Calculated properties

r2SCAN+rVV10 run on Sc4As3Te (P63/mmc), Pb substituting for As (site 1 of 2), 1 in 18 finished: average DOS within approximately ±0.4 eV of the Fermi level = 0.284 states/eV per atom
PBEsol run on Sc3Ru2Al (P4/mmm) finished: atomic volume = 16.9 Å^3/atom
HSE06 run on Y4NbN5 (I4), (110) surface, 10.6 Å film finished: calculated E_g = 0.00 eV
SevenNet-l3i5 (machine-learned potential) run on La₃Ag₂Al₄ (C2/m) finished: B_0 = 52 GPa
r2SCAN run on WCrCo2 (P4/mmm), Ta substituting for W, 1 in 8 finished: unit cell dimension a = 3.608 Å, lattice constant c = 3.614 Å, average distance from the impurity site to the 12 nearest atoms = 2.579 Å, ΔV/V (per-atom volumes) = 0.518 %
HISS run on ordered Sr₀.₂₅Ca₀.₇₅Cu (P3m1), (11-20) surface, film thickness 8.3 Å finished: calculated E_g = 0.00 eV
PBEsol run on TiIrGe (P-6m2), (11-20) surface, film thickness 10.6 Å finished: surface formation energy = 2.24 J m⁻²
PBEsol run on W₄Mo₃ (C2/m), (001) surface, film thickness 5.2 Å finished: workfunction = 4.12 eV
r2SCAN run on Tl₂ReCl₂Br₄ (C2/m), (001) surface, film thickness 11.8 Å (remark: not the ground state) finished: ionization potential (IP) = 6.12 eV
RS-DDH run on ordered In₀.₂₅Al₀.₇₅N (Amm2), neutral Al-site vacancy (site 2 of 2), 32-atom host supercell (remark: doubtful) finished: calculated largest energy gap near the Fermi level = 1.005 eV
HSE06 run on BaThP₂O₈ (C2/c), neutral O-site vacancy (site 3 of 4), 48-atom host supercell finished: average displacement of first-nearest-neighbor atoms away from the defect site = -0.181 Å, maximum host-atom displacement Δr_max = 0.225 Å
r2SCAN run on CaMgN₁₂ (F222) (remark: doubtful) finished: direction-averaged hole mass m_h (harmonic mean) = 4.025 m_0
vdW-DF-C09 run on Cr₃N₂ (R-3c) finished: average DOS within approximately ±0.2 eV of the Fermi level = 0.952 states/eV per atom
TM run on PdSi₃P₄ (I-42m), As substituting for Si (site 1 of 2), substituted fraction x = 1/12 finished: substitution energy = 1.82 eV
HSE06 run on CaNbRh₂ (P4/mmm), (110) surface, film thickness 6.7 Å finished: workfunction = 3.64 eV
r2SCAN run on Ti₆Sn₂O (P-3m1) finished: average DOS within approximately ±0.2 eV of the Fermi level = 0.847 states/eV per atom
HSE06 run on KCu2NbSe4 (Pm) finished: calculated largest energy gap near the Fermi level = 2.340 eV, calculated ε(lowest unoccupied) − ε(highest occupied) = 2.340 eV
LDA run on Au₂AgInSb (P3m1), (11-20) surface, film thickness 8.6 Å finished: workfunction = 4.73 eV
r2SCAN+D3(BJ) run on Tl₂O₂ClBr (Pmm2) finished: atomic volume = 22.1 Å^3/atom
PET-OMAD-S (machine-learned potential) run on RbZnInAs₂ (C2/m) finished: E_form = -0.32 eV per atom
PBEsol run on CsLuTe₂ (P6₃/mmc) finished: single-crystal elastic constant C13 = 19.38 GPa, single-crystal elastic constant C33 = 59.45 GPa, single-crystal elastic constant C44 = 20.61 GPa, Hill-averaged Poisson ratio = 0.252, longitudinal acoustic velocity (polycrystalline average) = 2.916 km/s, shear sound speed (polycrystalline) = 1.679 km/s
HSE06+D3(BJ) run on ZrTaNbMoS₈ (Pmm2) finished: atomic volume = 18.6 Å^3/atom
HSE06 run on Ag₃Al₅ (P1), neutral Al-site vacancy (site 5 of 5), 32-atom supercell, Ag-rich conditions (remark: doubtful: it includes the strain energy of another functional's geometry) finished: ΔE_f = 0.96 eV
r2SCAN run on NaPd3Si2 (Imm2), neutral Si vacancy (site 2 of 2), 36-atom cell finished: average displacement of first-nearest-neighbor atoms away from the defect site = -0.017 Å, maximum host-atom displacement Δr_max = 0.642 Å